First-principles data

## tetragonal MoSi2(110)/TiN(111) CSL heterointerface (Ti-terminated TiN) with interstitial F, energetically preferred interstitial site, solute coverage of one atom per 0.71 nm², surface unit cells matched 4:9, relative rotation 0.1°, 0.9% and 0.6% strain on TiN
r2SCAN results
remark: not checked against measurements; an idealized interface, with no sites tried inside the TiN
segregation energy from an interstitial site in bulk MoSi2 (negative if bound): -4.29 eV

## Al(CH3CH(CH2)CH3)2(Me-amd) adsorbed on Al/Sc-terminated Al3Sc(111), Me-amd: N,N'-dimethylacetamidinate
rev-vdW-DF2 results
shortest bond from adsorbate Al to surface Al: 2.84 Å
shortest bond from adsorbate Al to surface Sc: 3.10 Å
shortest bond from adsorbate N to surface Al: 2.01 Å
shortest bond from adsorbate N to surface Sc: 2.43 Å
longest Al-C bond length within the adsorbate: 2.03 Å
longest C-C bond length within the adsorbate: 1.54 Å

## aqueous In-As scission with HCl as the etching species (InCl2(H2O)-AsH2 cluster for InAs), extra explicit H2O: 3, etchant: 1 mol/L, preassociated, pathway: metal binds incoming ligand first
LC-ωPBE-D3(BJ)/SMD//B3LYP-D4 results
remark: this method missed its lab check; in ωB97M-V/SMD it lies below a neighboring minimum, so is no barrier from that side; the vibrations don't confirm a saddle; includes the metal's uptake of water; the metal may hold too few waters
Gibbs energy of the third transition state relative to the separated reactants (In-As breaks, 25 °C): -9.4 kJ/mol

## cubic germanium (space group Fd-3m, no. 227), B substituting for Ge at an extrinsic stacking fault (ESF) on (111), q = 0, impurity together with the carrier it contributes, as at high dopant concentration
HSE06 on r²SCAN geometries (VASP) results
remark: not checked against measurements; the cell has little or no gap
segregation energy (on the site nearest the fault plane, negative if bound): -0.006 eV

## β-Si3N4(0001) with NH2 and NH coverages of 6.0 and 6.0 nm⁻², band of the symmetric N-H stretch of weakly hydrogen-bonded NH2 bonded to Si (5 modes per cell) at the reacting site before the step N-H* + Hf(NMe2)4 → N-Hf(NMe2)3* + HNMe2, supercell cross-section 1.5 nm²
r²SCAN+rVV10 results
remark: not checked against measurements
infrared intensity (per cell, field normal to the surface): 0.0 km/mol

## organosilicate glass (SiCOH) with CH3/Si = 1/3 (Si30C10O55H30 model), one Kr atom, energetically preferred site in one glass model, centered 2.65 Å from the nearest atom of the unperturbed network, closest approach Kr–H at 2.87 Å
rev-vdW-DF2 on r²SCAN+rVV10 geometries results
remark: not checked against measurements; the glass is a bond-switching model
solution energy (from the free gas, negative if bound): -0.24 eV

## the reaction Cu(dmap)2* + O* → Cu(CH3N(CH3)CH2C(CH3)O)(dmap)* + OH* on Cu(111), dmap: 1-dimethylamino-2-propoxide
harmonic transition-state theory on rev-vdW-DF2 results
remark: this method missed its lab check on barriers
log10 of the forward rate constant in s⁻¹ (200 °C, per site at unit coverages): 6.2
log10 of the forward rate constant in s⁻¹ (300 °C, per site at unit coverages): 7.5
log10 of the forward rate constant in s⁻¹ (400 °C, per site at unit coverages): 8.4
log10 of the backward rate constant in s⁻¹ (300 °C, per site at unit coverages): 1.8

## polar o-ZrO2 with 3.12% of the cations replaced by Mg and 1.56% of the O sites left vacant as compensation, zero stress, one Zr31MgO63 special quasirandom structure (SQS)
r²SCAN+rVV10 results
effective coordination number of Mg: 5.5
mean bond length of Mg: 2.106 Å
effective coordination number of Zr: 6.7
mean bond length of Zr: 2.143 Å
effective coordination number of O: 3.4
mean bond length of O: 2.141 Å

## the gas-phase ligand exchange HfF4 + Al(CH3)3 → Hf(CH3)F3 + Al(CH3)2F
collision-limit rate theory on ωB97M-V//ωB97X-D3(BJ) results
remark: not checked against measurements; no saddle was found, and the real rate may be far lower; the pair may be trapped as a complex
log10 of an upper bound on the reaction probability per collision (100 °C, high-pressure limit): -0.5
log10 of an upper bound on the reaction probability per collision (200 °C, high-pressure limit): -0.3
log10 of an upper bound on the reaction probability per collision (300 °C, high-pressure limit): -0.2
log10 of an upper bound on the reaction probability per collision (400 °C, high-pressure limit): -0.2

## rutile tin(IV) oxide (space group P42/mnm, no. 136), V_{Sn}, charge -1, spin 1/2, about C1 symmetry, nucleus: Sn with 6 O at 1.92 to 2.25 Å, 3.0 Å from the atom with the most spin
HSE06 results
remark: the state is in doubt
net spin on the atom (in its Voronoi cell): -0.002 electrons
net s spin on the atom (in its PAW sphere): -0.001 electrons
net p spin on the atom (in its PAW sphere): -0.002 electrons

## surface reaction cyclo[CH2CH2CH2CHCH](ads) → cyclo[CH2CH2CHCHCH](ads) + H(ads) on Ru(10-11)
optB88-vdW//rev-vdW-DF2 results
remark: not checked against measurements
reaction energy (each species adsorbed separately): -0.34 eV

## freestanding (011)-oriented HfO2 thin film 6 cation layers thick, cut from the ferroelectric orthorhombic Pca2_1 phase, polar axis along c, 1×2 supercell, 1 O²⁻ transferred from the negative to the positive surface per 74 Å²
one-shot HSE06 on r²SCAN+rVV10 orbitals and geometries results
remark: not checked against measurements; the k-mesh can miss a band edge
ionisation energy (polarization's positive face): 6.02 eV
ionisation energy (polarization's negative face): 6.67 eV
electron affinity (polarization's positive face): 1.79 eV
electron affinity (polarization's negative face): 2.45 eV
theoretical band gap (counting any surface states): 4.22 eV